Calculated properties

1. beta-gallium(III) oxide in C2/m, no. 12, point defect F_O, in its lowest form at each charge: DFT-HSE06 (remark: not checked against measurements) hydrostatic strain-induced shift in formation energy for charge state q = +1 at ΔV/V = -1.5%, with E_F at the valence band maximum 26 meV, hydrostatic strain-induced shift in formation energy for charge state q = +1 at ΔV/V = +1.5%, with E_F at the valence band maximum -28 meV, formation enthalpy change of the defect in charge state +1 with -2% equibiaxial strain in the (001) plane, Fermi energy at the valence-band edge 28 meV, formation enthalpy change of the defect in charge state +1 with +2% equibiaxial strain in the (001) plane, Fermi energy at the valence-band edge 59 meV, formation energy change ΔE_form at the VBM for defect charge +1 (uniaxial stress ∥ [100], -1% strain) -17 meV, formation energy change ΔE_form at the VBM for defect charge +1 (uniaxial stress ∥ [100], +1% strain) 18 meV
2. baddeleyite-type hafnia, Ti_Hf–O_i, in its lowest form at each charge: DFT-HSE06 (remark: the supercell may bias an open shell's anisotropy; not checked against measurements) hydrostatic strain-induced shift in formation energy for charge state q = +1 at ΔV/V = -1.5%, with E_F at the valence band maximum 39 meV, hydrostatic strain-induced shift in formation energy for charge state q = +1 at ΔV/V = +1.5%, with E_F at the valence band maximum -35 meV, formation enthalpy change of the defect in charge state +1 with -2% equibiaxial strain in the (001) plane, Fermi energy at the valence-band edge -190 meV, formation enthalpy change of the defect in charge state +1 with +2% equibiaxial strain in the (001) plane, Fermi energy at the valence-band edge 92 meV, formation energy change ΔE_form at the VBM for defect charge +1 (uniaxial stress ∥ [100], -1% strain) -5 meV, formation energy change ΔE_form at the VBM for defect charge +1 (uniaxial stress ∥ [100], +1% strain) 12 meV
3. 4H-silicon carbide in P63mc, no. 186, point defect Se_C, in its lowest form at each charge: DFT-HSE06 (remark: not checked against measurements) ΔE_f (q = 0) at a hydrostatic volume change ΔV/V_0 = -1.5% 322 meV, ΔE_f (q = 0) at a hydrostatic volume change ΔV/V_0 = +1.5% -316 meV, ΔE_form (-2% biaxial strain, (001) plane, q = 0) 802 meV, ΔE_form (+2% biaxial strain, (001) plane, q = 0) -826 meV, E_form(ε = -1%) − E_form(ε = 0), uniaxial σ ∥ [100], q = 0, lowest-energy orientation 130 meV, E_form(ε = +1%) − E_form(ε = 0), uniaxial σ ∥ [100], q = 0, lowest-energy orientation -182 meV
4. zinc(II) oxide, point defect Li_Zn, in its lowest form at each charge: DFT-HSE06 (remark: not checked against measurements) hydrostatic strain-induced shift in formation energy for charge state q = -1 at ΔV/V = -1.5%, with E_F at the valence band maximum -52 meV, hydrostatic strain-induced shift in formation energy for charge state q = -1 at ΔV/V = +1.5%, with E_F at the valence band maximum 42 meV, formation enthalpy change of the defect in charge state -1 with -2% equibiaxial strain in the (001) plane, Fermi energy at the valence-band edge -98 meV, formation enthalpy change of the defect in charge state -1 with +2% equibiaxial strain in the (001) plane, Fermi energy at the valence-band edge 65 meV, strain-induced shift in formation energy for the lowest-energy defect orientation, uniaxial stress along [100], -1% strain, q = -1, E_F = E_VBM -29 meV, strain-induced shift in formation energy for the lowest-energy defect orientation, uniaxial stress along [100], +1% strain, q = -1, E_F = E_VBM -5 meV
5. IGZO in P2/m, no. 10, V_Zn–H_i, with its cations ordered, in its lowest form at each charge: DFT-HSE06 (remark: not checked against measurements) hydrostatic strain-induced shift in formation energy for charge state q = -1 at ΔV/V = -1.5%, with E_F at the valence band maximum -60 meV, hydrostatic strain-induced shift in formation energy for charge state q = -1 at ΔV/V = +1.5%, with E_F at the valence band maximum 36 meV, formation enthalpy change of the defect in charge state -1 with -2% equibiaxial strain in the (001) plane, Fermi energy at the valence-band edge 206 meV, formation enthalpy change of the defect in charge state -1 with +2% equibiaxial strain in the (001) plane, Fermi energy at the valence-band edge -248 meV, formation energy change ΔE_form at the VBM for defect charge -1 (uniaxial stress ∥ [100], -1% strain) 33 meV, formation energy change ΔE_form at the VBM for defect charge -1 (uniaxial stress ∥ [100], +1% strain) -36 meV
6. bcc Fe in Im-3m, Sn on Fe's site: RPBE (remark: this method missed its lab check) change in defect formation energy at -1.5% volumetric strain under hydrostatic deformation 196 meV, change in defect formation energy at +1.5% volumetric strain under hydrostatic deformation -196 meV, formation energy shift under -2% in-plane biaxial strain on (110) 320 meV, formation energy shift under +2% in-plane biaxial strain on (110) -272 meV, formation energy relative to the unstrained crystal at -1% strain under [100] uniaxial stress 39 meV, formation energy relative to the unstrained crystal at +1% strain under [100] uniaxial stress -40 meV
7. gallium(III) nitride, F_N–F_N, in its lowest form at each charge: DFT-HSE06 (remark: the pair may not be bound; not checked against measurements) hydrostatic strain-induced shift in formation energy for charge state q = +4 at ΔV/V = -1.5%, with E_F at the valence band maximum 303 meV, hydrostatic strain-induced shift in formation energy for charge state q = +4 at ΔV/V = +1.5%, with E_F at the valence band maximum -303 meV, formation enthalpy change of the defect in charge state +4 with -2% equibiaxial strain in the (001) plane, Fermi energy at the valence-band edge 899 meV, formation enthalpy change of the defect in charge state +4 with +2% equibiaxial strain in the (001) plane, Fermi energy at the valence-band edge -404 meV, strain-induced shift in formation energy for the lowest-energy defect orientation, uniaxial stress along [100], -1% strain, q = +4, E_F = E_VBM 296 meV, strain-induced shift in formation energy for the lowest-energy defect orientation, uniaxial stress along [100], +1% strain, q = +4, E_F = E_VBM -29 meV
8. silicon, Sn_Si–N_i, in its lowest form at each charge: DFT-HSE06 ΔE_f (q = 0) at a hydrostatic volume change ΔV/V_0 = -1.5% 151 meV, ΔE_f (q = 0) at a hydrostatic volume change ΔV/V_0 = +1.5% -147 meV, E_f(ε) − E_f(0) for charge state q = 0, biaxial strain ε = -2% in the (001) plane, most favorable orientation -123 meV, E_f(ε) − E_f(0) for charge state q = 0, biaxial strain ε = +2% in the (001) plane, most favorable orientation -432 meV, E_form(ε = -1%) − E_form(ε = 0), uniaxial σ ∥ [110], q = 0, lowest-energy orientation -96 meV, E_form(ε = +1%) − E_form(ε = 0), uniaxial σ ∥ [110], q = 0, lowest-energy orientation -107 meV
9. nickel, point defect Pt_Ni: RPBE (remark: this method missed its lab check) change in defect formation energy at -1.5% volumetric strain under hydrostatic deformation 100 meV, change in defect formation energy at +1.5% volumetric strain under hydrostatic deformation -93 meV, formation energy shift under -2% in-plane biaxial strain on (111) 205 meV, formation energy shift under +2% in-plane biaxial strain on (111) -162 meV, formation energy relative to the unstrained crystal at -1% strain under [100] uniaxial stress 19 meV, formation energy relative to the unstrained crystal at +1% strain under [100] uniaxial stress -18 meV
10. monoclinic ZrO2 in P21/c, Mg on Zr's site next to a vacancy of O, in its lowest form at each charge: DFT-HSE06 (remark: not checked against measurements) hydrostatic strain-induced shift in formation energy for charge state q = -2 at ΔV/V = -1.5%, with E_F at the valence band maximum 1 meV, hydrostatic strain-induced shift in formation energy for charge state q = -2 at ΔV/V = +1.5%, with E_F at the valence band maximum 16 meV, formation enthalpy change of the defect in charge state -2 with -2% equibiaxial strain in the (001) plane, Fermi energy at the valence-band edge 186 meV, formation enthalpy change of the defect in charge state -2 with +2% equibiaxial strain in the (001) plane, Fermi energy at the valence-band edge -173 meV, formation energy change ΔE_form at the VBM for defect charge -2 (uniaxial stress ∥ [100], -1% strain) 75 meV, formation energy change ΔE_form at the VBM for defect charge -2 (uniaxial stress ∥ [100], +1% strain) -78 meV
11. corundum (aluminum oxide), F_O–N_O, in its lowest form at each charge: DFT-HSE06 (remark: not checked against measurements) ΔE_f (q = 0) at a hydrostatic volume change ΔV/V_0 = -1.5% 96 meV, ΔE_f (q = 0) at a hydrostatic volume change ΔV/V_0 = +1.5% -96 meV, ΔE_form (-2% biaxial strain, (001) plane, q = 0) 192 meV, ΔE_form (+2% biaxial strain, (001) plane, q = 0) -200 meV, E_form(ε = -1%) − E_form(ε = 0), uniaxial σ ∥ [100], q = 0, lowest-energy orientation 7 meV, E_form(ε = +1%) − E_form(ε = 0), uniaxial σ ∥ [100], q = 0, lowest-energy orientation -61 meV
12. hexagonal lanthana in P-3m1, no. 164, O_i–O_i, in its lowest form at each charge: DFT-HSE06 (remark: the pair may not be bound; not checked against measurements) ΔE_f (q = 0) at a hydrostatic volume change ΔV/V_0 = -1.5% 239 meV, ΔE_f (q = 0) at a hydrostatic volume change ΔV/V_0 = +1.5% -234 meV, ΔE_form (-2% biaxial strain, (001) plane, q = 0) 350 meV, ΔE_form (+2% biaxial strain, (001) plane, q = 0) -372 meV, E_form(ε = -1%) − E_form(ε = 0), uniaxial σ ∥ [100], q = 0, lowest-energy orientation -20 meV, E_form(ε = +1%) − E_form(ε = 0), uniaxial σ ∥ [100], q = 0, lowest-energy orientation -88 meV
13. hexagonal germania, point defect N_O, in its lowest form at each charge: DFT-HSE06 (remark: not checked against measurements) hydrostatic strain-induced shift in formation energy for charge state q = -1 at ΔV/V = -1.5%, with E_F at the valence band maximum 7 meV, hydrostatic strain-induced shift in formation energy for charge state q = -1 at ΔV/V = +1.5%, with E_F at the valence band maximum -8 meV, formation enthalpy change of the defect in charge state -1 with -2% equibiaxial strain in the (001) plane, Fermi energy at the valence-band edge 5 meV, formation enthalpy change of the defect in charge state -1 with +2% equibiaxial strain in the (001) plane, Fermi energy at the valence-band edge -34 meV, strain-induced shift in formation energy for the lowest-energy defect orientation, uniaxial stress along [100], -1% strain, q = -1, E_F = E_VBM -3 meV, strain-induced shift in formation energy for the lowest-energy defect orientation, uniaxial stress along [100], +1% strain, q = -1, E_F = E_VBM -10 meV
14. rhodium metal, point defect Hf_Rh: DFT-PBEsol (remark: this method missed its lab check) change in defect formation energy at -1.5% volumetric strain under hydrostatic deformation 155 meV, change in defect formation energy at +1.5% volumetric strain under hydrostatic deformation -150 meV, formation energy shift under -2% in-plane biaxial strain on (111) 309 meV, formation energy shift under +2% in-plane biaxial strain on (111) -289 meV, formation energy relative to the unstrained crystal at -1% strain under [100] uniaxial stress 38 meV, formation energy relative to the unstrained crystal at +1% strain under [100] uniaxial stress -41 meV
15. α-molybdenum disilicide in I4/mmm, no. 139, point defect B_Si: DFT-PBEsol (remark: not checked against measurements) change in defect formation energy at -1.5% volumetric strain under hydrostatic deformation -120 meV, change in defect formation energy at +1.5% volumetric strain under hydrostatic deformation 114 meV, formation energy shift under -2% in-plane biaxial strain on (001) -358 meV, formation energy shift under +2% in-plane biaxial strain on (001) 320 meV, formation energy relative to the unstrained crystal at -1% strain under [100] uniaxial stress -66 meV, formation energy relative to the unstrained crystal at +1% strain under [100] uniaxial stress 59 meV
16. ruthenium metal, point defect W_Ru: DFT-PBEsol (remark: this method missed its lab check) change in defect formation energy at -1.5% volumetric strain under hydrostatic deformation 77 meV, change in defect formation energy at +1.5% volumetric strain under hydrostatic deformation -73 meV, formation energy shift under -2% in-plane biaxial strain on (001) 140 meV, formation energy shift under +2% in-plane biaxial strain on (001) -118 meV, formation energy relative to the unstrained crystal at -1% strain under [100] uniaxial stress 23 meV, formation energy relative to the unstrained crystal at +1% strain under [100] uniaxial stress -23 meV
17. HfSiO4 in I41/amd, Cu on Hf's site, in its lowest form at each charge: DFT-HSE06 (remark: not checked against measurements) hydrostatic strain-induced shift in formation energy for charge state q = -3 at ΔV/V = -1.5%, with E_F at the valence band maximum 214 meV, hydrostatic strain-induced shift in formation energy for charge state q = -3 at ΔV/V = +1.5%, with E_F at the valence band maximum -241 meV, formation enthalpy change of the defect in charge state -3 with -2% equibiaxial strain in the (001) plane, Fermi energy at the valence-band edge 190 meV, formation enthalpy change of the defect in charge state -3 with +2% equibiaxial strain in the (001) plane, Fermi energy at the valence-band edge -376 meV, strain-induced shift in formation energy for the lowest-energy defect orientation, uniaxial stress along [100], -1% strain, q = -3, E_F = E_VBM 50 meV, strain-induced shift in formation energy for the lowest-energy defect orientation, uniaxial stress along [100], +1% strain, q = -3, E_F = E_VBM -82 meV
18. beta-Si3N4 in P63/m, Mg on Si's site next to a vacancy of N, in its lowest form at each charge: DFT-HSE06 (remark: not checked against measurements) hydrostatic strain-induced shift in formation energy for charge state q = +1 at ΔV/V = -1.5%, with E_F at the valence band maximum 242 meV, hydrostatic strain-induced shift in formation energy for charge state q = +1 at ΔV/V = +1.5%, with E_F at the valence band maximum -272 meV, formation enthalpy change of the defect in charge state +1 with -2% equibiaxial strain in the (001) plane, Fermi energy at the valence-band edge 415 meV, strain-induced shift in formation energy for the lowest-energy defect orientation, uniaxial stress along [100], -1% strain, q = +1, E_F = E_VBM 12 meV, strain-induced shift in formation energy for the lowest-energy defect orientation, uniaxial stress along [100], +1% strain, q = +1, E_F = E_VBM -152 meV
19. bixbyite indium(III) oxide in Ia-3, no. 206, point defect O_i, in its lowest form at each charge: DFT-HSE06 (remark: not checked against measurements) ΔE_f (q = 0) at a hydrostatic volume change ΔV/V_0 = -1.5% 134 meV, ΔE_f (q = 0) at a hydrostatic volume change ΔV/V_0 = +1.5% -130 meV, E_f(ε) − E_f(0) for charge state q = 0, biaxial strain ε = -2% in the (001) plane, most favorable orientation 127 meV, E_f(ε) − E_f(0) for charge state q = 0, biaxial strain ε = +2% in the (001) plane, most favorable orientation -211 meV, E_form(ε = -1%) − E_form(ε = 0), uniaxial σ ∥ [110], q = 0, lowest-energy orientation 8 meV, E_form(ε = +1%) − E_form(ε = 0), uniaxial σ ∥ [110], q = 0, lowest-energy orientation -63 meV
20. cubic calcium fluoride, point defect O_F, in its lowest form at each charge: DFT-HSE06 (remark: a doubtful state; not checked against measurements) hydrostatic strain-induced shift in formation energy for charge state q = +1 at ΔV/V = -1.5%, with E_F at the valence band maximum 60 meV, hydrostatic strain-induced shift in formation energy for charge state q = +1 at ΔV/V = +1.5%, with E_F at the valence band maximum -61 meV, formation energy relative to the unstrained crystal at -2% biaxial strain in the (001) plane, most stable orientation, defect charge +1, Fermi energy at the valence band edge 109 meV, formation energy relative to the unstrained crystal at +2% biaxial strain in the (001) plane, most stable orientation, defect charge +1, Fermi energy at the valence band edge -111 meV, strain-induced shift in formation energy for the lowest-energy defect orientation, uniaxial stress along [110], -1% strain, q = +1, E_F = E_VBM 14 meV, strain-induced shift in formation energy for the lowest-energy defect orientation, uniaxial stress along [110], +1% strain, q = +1, E_F = E_VBM -34 meV
21. wurtzite AlN in P63mc, B on Al's site next to a vacancy of N, in its lowest form at each charge: DFT-HSE06 (remark: not checked against measurements) ΔE_f (q = 0) at a hydrostatic volume change ΔV/V_0 = -1.5% -180 meV, ΔE_f (q = 0) at a hydrostatic volume change ΔV/V_0 = +1.5% 165 meV, ΔE_form (-2% biaxial strain, (001) plane, q = 0) -362 meV, E_form(ε = -1%) − E_form(ε = 0), uniaxial σ ∥ [100], q = 0, lowest-energy orientation -137 meV, E_form(ε = +1%) − E_form(ε = 0), uniaxial σ ∥ [100], q = 0, lowest-energy orientation -2 meV
22. θ-TaN in P-6m2, vanadium (V, which isn't a vacancy) on Ta's site: DFT-PBEsol (remark: a doubtful electronic state; not checked against measurements) change in defect formation energy at -1.5% volumetric strain under hydrostatic deformation -133 meV, change in defect formation energy at +1.5% volumetric strain under hydrostatic deformation 125 meV, formation energy shift under -2% in-plane biaxial strain on (001) -259 meV, formation energy shift under +2% in-plane biaxial strain on (001) 202 meV, formation energy relative to the unstrained crystal at -1% strain under [100] uniaxial stress -43 meV, formation energy relative to the unstrained crystal at +1% strain under [100] uniaxial stress 38 meV
23. B2 RuAl in Pm-3m, Sb on Al's site: DFT-PBEsol (remark: not checked against measurements) change in defect formation energy at -1.5% volumetric strain under hydrostatic deformation 127 meV, change in defect formation energy at +1.5% volumetric strain under hydrostatic deformation -120 meV, formation energy shift under -2% in-plane biaxial strain on (001) 207 meV, formation energy shift under +2% in-plane biaxial strain on (001) -140 meV, formation energy relative to the unstrained crystal at -1% strain under [100] uniaxial stress 33 meV, formation energy relative to the unstrained crystal at +1% strain under [100] uniaxial stress -26 meV
24. CuAu-I ordered InGaAs2, point defect V_In, an ordered alloy, in its lowest form at each charge: DFT-HSE06 (remark: not checked against measurements) ΔE_f (q = 0) at a hydrostatic volume change ΔV/V_0 = -1.5% -121 meV, ΔE_f (q = 0) at a hydrostatic volume change ΔV/V_0 = +1.5% 89 meV, ΔE_form (+2% biaxial strain, (001) plane, q = 0) 217 meV, ΔE_form (-1% strain, uniaxial stress ∥ [100] of tetragonal cell, q = 0, most stable orientation) -84 meV, ΔE_form (+1% strain, uniaxial stress ∥ [100] of tetragonal cell, q = 0, most stable orientation) 56 meV